{"compound": "NiGd2BaO5", "space_group": "No. 71", "method": "r2SCAN+U", "r²SCAN+U fraction of the positive part of CTE(300 K) compensated by modes with γi < 0 [%]": 0.00, "fully quasiharmonic direction-averaged coefficient of linear thermal expansion at 300 K (r²SCAN+U) [10⁻⁶/K]": 12.8}
{"compound": "NiAsO3", "space_group": "No. 1", "method": "r2SCAN+U", "r²SCAN+U fraction of the positive part of CTE(300 K) compensated by modes with γi < 0 [%]": 1, "fully quasiharmonic direction-averaged coefficient of linear thermal expansion at 300 K (r²SCAN+U) [10⁻⁶/K]": 8.2, "Young's modulus times the square of the r2SCAN+U mean linear thermal expansion coefficient at 300 K [J/(m³ K²)]": 7.8}
{"compound": "Cu3BaO4", "space_group": "No. 223", "method": "r2SCAN+U", "r²SCAN+U fraction of the positive part of CTE(300 K) compensated by modes with γi < 0 [%]": 0.00, "fully quasiharmonic direction-averaged coefficient of linear thermal expansion at 300 K (r²SCAN+U) [10⁻⁶/K]": 15.9, "thermoelastic relaxation strength at 300 K (r2SCAN+U) [parts per thousand]": 26.48}
{"compound": "HfNiF6", "space_group": "No. 148", "method": "r2SCAN+U", "r²SCAN+U fraction of the positive part of CTE(300 K) compensated by modes with γi < 0 [%]": 7, "highest linear CTE in any direction (r2SCAN+U, 300 K) [10⁻⁶/K]": 61.1, "lowest principal coefficient of thermal expansion at 300 K from r2SCAN+U [10⁻⁶/K]": -11.1, "lowest axial thermal expansion coefficient α_min at 300 K calculated with r²SCAN+U [10⁻⁶/K]": -11.1}
{"compound": "Mn3Ni2O8", "space_group": "No. 12", "method": "r2SCAN+U", "r²SCAN+U fraction of the positive part of CTE(300 K) compensated by modes with γi < 0 [%]": 1, "fully quasiharmonic direction-averaged coefficient of linear thermal expansion at 300 K (r²SCAN+U) [10⁻⁶/K]": 6.6}
{"compound": "NiLi2O2", "space_group": "No. 164", "method": "r2SCAN+U", "r²SCAN+U fraction of the positive part of CTE(300 K) compensated by modes with γi < 0 [%]": 0.00, "fully quasiharmonic direction-averaged coefficient of linear thermal expansion at 300 K (r²SCAN+U) [10⁻⁶/K]": 15.9}
{"compound": "NaMn3Br8", "space_group": "C2/m", "method": "r2SCAN+U+rVV10", "r²SCAN+U fraction of the positive part of CTE(300 K) compensated by modes with γi < 0 [%]": 0.00, "fully quasiharmonic direction-averaged coefficient of linear thermal expansion at 300 K (r²SCAN+U) [10⁻⁶/K]": 43.7, "product Eα² of Young's modulus and the square of the average coefficient of linear thermal expansion at 300 K by r2SCAN+U including van der Waals forces [J/(m³ K²)]": 21.0}
{"compound": "rubidium manganese bromide", "space_group": "No. 185", "method": "r2SCAN+U+rVV10", "r²SCAN+U fraction of the positive part of CTE(300 K) compensated by modes with γi < 0 [%]": 0.00, "product Eα² of Young's modulus and the square of the average coefficient of linear thermal expansion at 300 K by r2SCAN+U including van der Waals forces [J/(m³ K²)]": 21.5}
{"compound": "SnNiF6", "space_group": "No. 148", "method": "r2SCAN+U", "r²SCAN+U fraction of the positive part of CTE(300 K) compensated by modes with γi < 0 [%]": 0.00, "highest linear CTE in any direction (r2SCAN+U, 300 K) [10⁻⁶/K]": 34.8, "lowest principal coefficient of thermal expansion at 300 K from r2SCAN+U [10⁻⁶/K]": 0.5, "lowest axial thermal expansion coefficient α_min at 300 K calculated with r²SCAN+U [10⁻⁶/K]": 0.5}